{"formula": "Ti4Sn2N", "sg": "No. 55", "xc": "r²SCAN", "3d orbital population per Ti atom (occupied states)": 2.9, "band center ε_3d − EF of occupied Ti states [eV]": -1.78, "5s orbital population per Sn atom (occupied states)": 1.4, "band center ε_5s − EF of occupied Sn states [eV]": -8.02, "5p orbital population per Sn atom (occupied states)": 3.0, "band center ε_5p − EF of occupied Sn states [eV]": -3.11}
{"formula": "ScHf2Pd4Ge4", "sg": "No. 71", "xc": "r²SCAN", "mean net atomic charge of Sc from Bader analysis [e]": 1.58, "mean net atomic charge of Hf from Bader analysis [e]": 1.70, "mean net atomic charge of Pd from Bader analysis [e]": -0.74, "mean net atomic charge of Ge from Bader analysis [e]": -0.50}